Calculated properties

With r2SCAN meta-GGA, we obtain for Sr3PdCu (P21/m) a calculated E_g of 0.00 eV.
With r2SCAN meta-GGA, we obtain for InNi₆Ca₁₂ (Im3̄, cubic) a density of states at the Fermi level of 0.49 per eV per atom.
Calculations on ZnAg₇Mg₂Sb₂ (Cmmm, orthorhombic) with r2SCAN meta-GGA yield a per-atom electron population of the occupied Sb(5p) states of 4.4 and a centroid of the occupied Sb 5p PDOS (E_F = 0) of -2.93 eV.
Calculations on AuBa₂P₃ (P2₁/c, monoclinic) with r2SCAN+rVV10 yield a band gap pressure coefficient of -33.0 meV/GPa, a calculated dE_g/d ln V of 1.82 eV, a calculated change in the smallest direct energy gap per unit volumetric strain of 0.15 eV and an inverse volume compressibility of 55.2 GPa.